{"compound": "InGaZnO4 in the amorphous state", "system": "Zn atom (bonded to 4 O at 1.93 to 2.07 Å), pristine, quenched model 8", "method": "r2SCAN with semicore states", "remark": "such values missed their lab check; a learned potential made the glass", "C_Q (e²qQ/h) of ⁶⁷Zn [MHz]": 19.8}